Simulation summary

r²SCAN+rVV10 gives a Re substitutional on Cu (Re_Cu) in Heusler AlCu2Ti (12.5% Re-doped) a DOS near EF (about ±0.4 eV) of 0.443 states/eV per atom. HSEsol gives SrAgO2 in P4/mmm a mean atomic volume of 14.3 Å3/atom. TM gives orthorhombic trititanium aluminide (Ti3Al) in Pmmn (remark: doubtful: it includes the strain energy of another functional's geometry) a formation energy from the elements of -0.28 eV atom⁻¹. In experiments on Ti3Al (P63/mmc), the formation enthalpy is -0.255 eV/atom (298 K). PBEsol gives orthorhombic ordered Zr0.5Ti1.5TaGe2 in Amm2 a mean atomic volume of 16.3 Å3/atom. r²SCAN predicts that a neutral Zr-on-In antisite (site 1 of 2) in Zr12In3Ga in P4/mmm (32-atom cell) has a DOS near EF (about ±0.4 eV) of 0.949 states/eV per atom. PBEsol gives a (110) slab of TiNaCs2Br6 (approximately 8 Å thick, with Cl on the outermost Br sites) a mean NN distance of 2.739 angstrom, a distance between the outermost atomic planes of 6.696 angstrom and a distance from a substituent to the closest unsubstituted atom of the slab of 2.298 angstrom. LDA gives Ba3Au in R-3m an elastic stiffness c44 of 4.25 GPa. vdW-DF3-opt1 predicts that a neutral interstitial N atom (N_i) in hexagonal ordered Hf0.5Ti1.5C in P6_3/mmc (calculated in a cell of 48 atoms) has a DOS near EF (about ±0.4 eV) of 0.597 states/eV per atom. r²SCAN gives a two-dimensional crystal of monoclinic InBiTe3 in P2_1/m (1-layer) an ionization energy of 5.34 eV. PBEsol gives Sr2Ca4SeTe5 in C2/m a formation energy from the elements of -1.72 eV atom⁻¹. PBEsol gives Ca substituting for Ba in BaAgO2 in P4/mmm (25% Ca) a DOS near EF (about ±0.4 eV) of 0.196 states/eV per atom. PBEsol predicts that the (100) face of tetragonal AlGa3Ba in I4mm (film thickness 11.4 Å) has a vacuum work function of 3.58 eV. HSE06 gives Ni substituting for Al (11-fold site) in Fe5Al8 in I-43m (1 in 16) (remark: doubtful: it includes the strain energy of another functional's geometry) a ΔE_sub of -1.19 eV. HISS gives the (101) face of tetragonal ZrCu2F8 in I422 (film thickness 14.1 Å) a calculated bandgap of 6.08 eV. BEEF-vdW predicts that a neutral Pd vacancy (V_Pd) (site 3 of 3) in monoclinic Pd5Pt in C2/m (calculated in a cell of 36 atoms) has a DOS near EF (about ±0.4 eV) of 1.706 states/eV per atom. LDA gives the (100) face of tetragonal CuZrGeAs in P4/nmm (film thickness 5.5 Å) a vacuum work function of 4.75 eV. r²SCAN predicts that the (11-20) face of trigonal AlWV in P3m1 (film thickness 4.3 Å) has a mean NN distance of 2.471 angstrom, a z_max − z_min of the slab's atomic positions of 2.097 angstrom and a closest atom–atom distance of 2.366 angstrom. HSE06 predicts that monoclinic ordered Cd0.5Hg1.5GeTe4 in C2 has a density of 6.309 g cm⁻³, a mean NN distance of 2.666 angstrom, a lattice constant a of 9.208 angstrom, a lattice parameter b of 11.67 angstrom, a c-axis lattice parameter of 9.211 angstrom and a ∠(a, c) of the conventional cell of 89.99 °. PBEsol gives a neutral Ge vacancy (V_Ge) (4-fold site) in tetragonal In4AuBa2Ge3 in P-4m2 (calculated in a cell of 30 atoms) (remark: doubtful: it relaxed to a cell whose proportions differ from the given one's by over 8%) a DOS near EF (about ±0.4 eV) of 0.416 states/eV per atom. rVV10 gives trigonal Nb3SBr7 in P3m1 a calculated bandgap of 0.73 eV. BLYP predicts that a Rh substitutional on Co (Rh_Co) in hexagonal Co3Si in P6_3/mmc (sublattice concentration 1/18) (remark: doubtful: it includes the strain energy of another functional's geometry) has a ΔE_sub of 0.01 eV. r²SCAN gives a Si substitutional on Sn (Si_Sn) in cubic SnCuPdSc in F-43m (sublattice concentration 1/8) a DOS near EF (about ±0.4 eV) of 0.332 states/eV per atom. rVV10 predicts that a neutral Zr-on-Pt antisite defect (Zr_Pt) (next to 3 Se and 3 Te) in trigonal Pt2ZrSe4Te2 in P3m1 (calculated in a cell of 36 atoms) has a DOS near EF (about ±0.4 eV) of 0.290 states/eV per atom. PBEsol gives a Fe substitutional on Cr (Fe_Cr) (14-fold site) in orthorhombic Cr3MoV4 in Pmmm (sublattice concentration 1/12) a DOS near EF (about ±0.4 eV) of 0.860 states/eV per atom.